crystal; space group; theory; remark; mixing enthalpy with respect to Cm PbGe3SSe3 and Cm PbGe3STe3 [meV per atom]
monoclinic PbGe3STe2Se; Cm, No. 8; DFT-r2SCAN; doubtful: the cell and its end members may not have kept one structure; 3.922